{"compound": "NiTeO2", "space_group": "No. 166", "system": "point defect N(O), on 1 of 16 sublattice sites", "method": "PBEsol+DMFT", "max. long-lived d moment (PM state) [μ_B]": 1.851, "largest instantaneous d-electron local moment [μ_B]": 1.894}
{"compound": "Hf4ZrS8Te2", "system": "two-dimensional crystal", "method": "DFT (r2SCAN)", "valence band maximum below the vacuum level [eV]": 5.34}
{"compound": "copper cobalt germanium sulfide", "space_group": "No. 121", "system": "point defect Ga(Ge), on 1 of 4 sublattice sites", "method": "DFT (r2SCAN)", "remark": "not the ground state; doubtful: the moment doesn't fit the electron count, so bands are partly filled on this k-mesh", "total spin moment per cell [μ_B]": 11.78, "maximum local spin moment [μ_B]": 2.319}
{"compound": "Mg3Pt2PdGa3", "space_group": "No. 189", "method": "SevenNet-0 (machine-learned potential)", "remark": "doubtful: it relaxed to a cell whose proportions differ from the given one's by over 8%", "volume [Å³/atom]": 17.0}
{"compound": "sodium trifluorocuprate(001)", "space_group": "No. 62", "system": "8.1 Å thick", "method": "DFT (r2SCAN)", "remark": "doubtful: two programs disagree under PBEsol", "magnetization M [Bohr magnetons per atom]": 0.20}
{"compound": "TiTaCu", "space_group": "No. 129", "system": "point defect C(i)^×, simulation box of 24 atoms", "method": "DFT (PBEsol)", "D(E) averaged from about 0.4 eV below to about 0.4 eV above EF [states/eV per atom]": 0.830}
{"compound": "NiSeS5F2", "space_group": "No. 1", "method": "rev-vdW-DF2", "formation energy referenced to the P-1 phases of NiS6F2 and NiSe6F2 [meV/atom]": 2.036}
{"compound": "Ag2FeSnSe4", "space_group": "No. 31", "method": "DFT (PBEsol)", "remark": "not the ground state", "a-axis length [angstrom]": 8.153, "b-axis length [angstrom]": 7.245, "cell parameter along the c axis [angstrom]": 6.860, "mass per unit volume [g/cc]": 5.788, "mean distance to the closest neighbouring atom [angstrom]": 2.451, "avg. distance from Se to its 4 NNs [angstrom]": 2.550}